Simulation summary

1. TiZrB4 (space group P6/mmm): RPA@r²SCAN formation energy -1.04 eV/atom